We ran RPBE at r2SCAN's lattice on H in an interstitial position complexed with an Al substitutional on Zr in monoclinic zirconium(IV) oxide in P2_1/c (charge -2, C1 symmetry, local vibrational mode: the highest of 3) and found that its ω_harm (72-site cell, 1 k-point) is 1448 cm⁻¹.

We ran ωB97X-D3(BJ) on gaseous Rh(NO)⁺ (doublet, cation of: nitrosylrhodium) and found that its harmonic vibrational wavenumber (mode 1 of 4, in increasing order) is 215 cm⁻¹, its harmonic vibrational wavenumber (mode 2 of 4, in increasing order) is 218 cm⁻¹, its harmonic vibrational wavenumber (mode 3 of 4, in increasing order) is 575 cm⁻¹ and its harmonic vibrational wavenumber (mode 4 of 4, in increasing order) is 2151 cm⁻¹.

We ran GGA-PBEsol on the band of the Hf-N stretch of N bonded to two C and Hf (mixed with the rock of CH3 bonded to N; one mode per cell) at the reacting site after the step O-H* + HfCp(NMe2)3 → O-Hf(C5H5)(NMe2)2* + HNMe2 on α-cristobalite SiO2(101) with 4.9 single silanols per nm² (1.6 nm² cell) (remark: such values missed their lab check in r2SCAN+rVV10; the product may have lower forms) and found that its harmonic vibrational frequency is 528 cm⁻¹.

When gaseous NiI2⁺ (doublet, rearranged, cation of: nickel diiodide) is calculated with ωB97X-D3(BJ) (remark: the ion may have a lower form), the harmonic vibrational wavenumber (mode 1 of 3, in increasing order) is 124 cm⁻¹, the harmonic vibrational wavenumber (mode 2 of 3, in increasing order) is 180 cm⁻¹ and the harmonic vibrational wavenumber (mode 3 of 3, in increasing order) is 249 cm⁻¹.